{"compound": "Ag3VO4", "space_group": "I-43d", "system": "no spin", "method": "DFT-r2SCAN", "calculated smallest direct band-gap energy Eg,dir [eV]": 1.54}
{"compound": "Na4SnTe4", "space_group": "P-421c", "method": "DFT-r2SCAN", "electronic dielectric permittivity εel (r2SCAN meta-GGA)": 5.29}
{"compound": "Sr2YBiO6", "space_group": "Pn-3", "method": "DFT-r2SCAN", "cell volume per atom [Å3/atom]": 15.0}
{"compound": "CsKCoH3", "space_group": "C2/m", "method": "DFT-r2SCAN", "maximum magnetic moment on an individual atom [Bohr magnetons]": 1.47, "magnetisation μ0M [T]": 0.00, "absolute value of the spin polarization at EF [%]": 0.00, "lowest energy among non-FM spin configurations, referenced to FM [meV per magnetic atom]": -54}
{"compound": "MgBe3GeB3P3O18", "space_group": "P-6c2", "method": "DFT-HSE06", "E (HSE06) [GPa]": 256, "elastic shear modulus μ at the HSE06 level [GPa]": 100, "Heyd–Scuseria–Ernzerhof (HSE06) bulk modulus B [GPa]": 191, "specific Young's modulus [GPa cm³/g]": 85.3}
{"compound": "RbCoO2", "space_group": "C2/c", "method": "r²SCAN+U", "modulus of elasticity in shear [GPa]": 22, "tensile modulus [GPa]": 56}
{"compound": "WFeSi", "space_group": "Pnma", "method": "DFT-r2SCAN", "current spin polarization along the optimal direction [%]": 11, "largest altermagnetic band splitting [eV]": 0.50, "average AM spin splitting [eV]": 0.078, "stabilization energy of the best altermagnetic state over the best non-altermagnetic state [meV per magnetic atom]": 9.2}
{"compound": "RbNaCoMnSe3", "space_group": "P-1", "method": "DFT-r2SCAN", "cell volume per atom [Å3/atom]": 26.8}